Within r²SCAN, with independent particles, orthorhombic NbPt2 (#71) (gap: HSE06) is found to have a film thickness required to reach an optical density of 3 at 193 nm of 48 nm, a Re(ñ) of the film at 193 nm of 1.46 and a k_film(193 nm) of 2.28.
hexagonal NbFe6Ge6 (#191) was studied in r²SCAN, where its bulk modulus equals 148 GPa.
Within r²SCAN, hexagonal vanadium digermanide (#180) is found to have a shear modulus G of 114 GPa and a Young's modulus of 271 GPa.
RbSm(CO3)2 (C2/c) was studied in DD-RSH-CAM (remark: 4f levels left out), where its theoretical energy by which the lowest direct gap exceeds the band gap with the DD-RSH-CAM functional equals 0.00 eV.
Within r²SCAN, the (10-14) face of hexagonal CaGaSn (#194) is found to have a WF of 4.0 eV.
tetragonal Nd6Zn5 (#139) was studied in GGA-PBEsol, where its bulk modulus equals 55 GPa.
Within an optimally tuned hybrid with spin-orbit coupling, monoclinic Zn3SeS2 (#9) is found to have a theoretical electronic band gap of 3.5 eV.
tetragonal Cu2GaAlS4 (#82) was studied in r²SCAN, where its E_form equals -0.8 eV per atom.
Within the Bethe-Salpeter equation for an X-ray absorption spectrum (on r²SCAN's bands), rhombohedral aluminum carbide (element: C, site: C1) (remark: at one of C's 2 sites) is found to have a C K-edge XANES first-peak cross section (BSE) of 4.10 Mb.
Within r²SCAN, the (211) face of CsCl-type SmRh is found to have a WF of 3.0 eV.
monoclinic K2ThS3 (#12) (temperature: 600, bands: hse06, doping: 19) was studied in Boltzmann transport at a constant relaxation time (r²SCAN's bands fitted to HSE06's, with spin-orbit coupling), where its CRTA Seebeck coefficient α at 600 K for 10¹⁹ cm⁻³ electron doping equals -455 uV/K, its conductivity mass of electrons (n = 10¹⁹ cm⁻³, T = 600 K) equals 0.96 m_0, its Nv*K* (n-type, 10¹⁹ cm⁻³, 600 K) equals 2.4, its (S²σ)_max for electron doping (CRTA, τ = 10 fs, T = 600 K) equals 26.6 μW/(cm K²), its (S²σ)_max for electron doping along the highest-PF axis (CRTA, τ = 10 fs, T = 600 K) equals 31.5 μW/(cm K²) and its best-to-worst-axis S²σ ratio at 600 K, at the electron concentration that maximises the best-axis S²σ equals 1.4.
orthorhombic ZnAlPS (#25) was studied in r²SCAN+rVV10, where its theoretical electronic band gap equals 1.8 eV.